Crystal & Symmetry & Method & Remark & Relative energy vs. the P-6m2 polymorph [meV per atom] \\
\hline
tetragonal GaInSe2 & P4/ncc, #130 & rev-vdW-DF2 & - & -4.06 \\
rhombohedral GaTe (gallium monotelluride) & R3m, #160 & PET-OMAD-S (machine-learned potential) & doubtful: it includes the strain energy of another functional's geometry & -0.01 \\
rhombohedral TiAl (titanium monoaluminide) & R-3m, #166 & EAM (force field) & - & -7.99 \\
rhombohedral CoTi & R-3m, #166 & rSCAN & doubtful: it includes the strain energy of another functional's geometry & -82.95 \\